DFT results

We ran PBE+D3(BJ) on BiSb5Te6 (P3m1) (+2.4% biaxial strain in the (0001) plane) and found that its strain energy is 7.991 meV/atom and its average of the two in-plane principal stresses (tension taken as positive) is 1.637 GPa.
We ran MACE-MPA-0 (machine-learned potential) on TaNbCo₆ (P4/mmm, No. 123) (+0.8% [001] uniaxial strain) and found that its strain energy is 0.541 meV/atom and its σ_uniaxial (tensile > 0) is 1.786 GPa.
We ran PET-OMat-S (machine-learned potential) on marcasite-type RuSb₂ (ε_biax = -0.75% in the (100) plane) and found that its strain energy is 1.475 meV/atom and its average of the two in-plane principal stresses (tension taken as positive) is -1.467 GPa.
We ran SevenNet-l3i5 (machine-learned potential) on CdZnSn₂O₆ (R3, No. 146) (strained +3.38% in shear between [11̄00] and [0001]) and found that its strain energy is 0.945 meV/atom and its shearing stress is 0.701 GPa.
When wurtzite MgTe (P6₃mc, No. 186) (ε_biax = +2% in the (112̄0) plane) is calculated with PET-MAD-S 1.6 (machine-learned potential), the strain energy is 4.670 meV/atom and the average of the two in-plane principal stresses (tension taken as positive) is 1.091 GPa.
We ran rev-vdW-DF2 on Si₂O₃H₂ (R3̄, No. 148) (+1.2% [0001] uniaxial strain) and found that its strain energy is -0.019 meV/atom and its σ_uniaxial (tensile > 0) is 0.178 GPa.
We ran PET-OMAD-S (machine-learned potential) on alpha-TeO₂ (P4₁2₁2, No. 92) ((100) biaxial strain, ε∥ = +3%, ε⊥ = 0) and found that its strain energy is 9.860 meV/atom and its average of the two in-plane principal stresses (tension taken as positive) is 3.183 GPa.
When SnWO₅ (Pmn2₁, No. 31) (-3.6% [001] uniaxial strain) is calculated with PET-OMat-S (machine-learned potential) (remark: doubtful), the strain energy is 9.604 meV/atom and the σ_uniaxial (tensile > 0) is -5.982 GPa.
When Cu₂CdSnO₄ (C2/m, No. 12) ((001) biaxial strain, ε∥ = +2%, ε⊥ = 0) is calculated with MACE-MPA-0+D3(BJ) (machine-learned potential), the strain energy is 9.647 meV/atom and the average of the two in-plane principal stresses (tension taken as positive) is 5.171 GPa.
When Ti5CN4 (R-3m) (-3% biaxial strain in the (11-20) plane, other dimensions held) is calculated with GFN1-xTB (tight binding), the strain energy is 30.58 meV/atom and the average of the two in-plane principal stresses (tension taken as positive) is -19.24 GPa.
We ran PET-OMat-S (machine-learned potential) on Mg₃ZnO₄ (P4/mmm, No. 123) (-3.6% [001] uniaxial strain) and found that its strain energy is 8.941 meV/atom and its σ_uniaxial (tensile > 0) is -8.637 GPa.
We ran PET-OMAD-S (machine-learned potential) on YTaAg₃Ga₃ (P4̄m2, No. 115) (ε_biax = +1% in the (110) plane) and found that its strain energy is 1.808 meV/atom and its average of the two in-plane principal stresses (tension taken as positive) is 1.579 GPa.
We ran PET-OMAD-S (machine-learned potential) on SnSi₇ (R3m, No. 160) (ε_biax = -2% in the (0001) plane) and found that its strain energy is 8.983 meV/atom and its average of the two in-plane principal stresses (tension taken as positive) is -3.392 GPa.
When MgHgS₂ (R3m, No. 160) (ε_biax = +3% in the (0001) plane) is calculated with PBEsol, the strain energy is 13.19 meV/atom and the average of the two in-plane principal stresses (tension taken as positive) is 2.947 GPa.
When PbSiGe₆ (Amm2, No. 38) (+1.6% [010] uniaxial strain) is calculated with PET-OMat-S (machine-learned potential), the strain energy is 1.716 meV/atom and the σ_uniaxial (tensile > 0) is 1.308 GPa.
We ran PET-OMat-S (machine-learned potential) on CrMoB₈ (C2/m, No. 12) (ε_biax = +1% in the (010) plane) and found that its strain energy is 3.565 meV/atom and its average of the two in-plane principal stresses (tension taken as positive) is 6.948 GPa.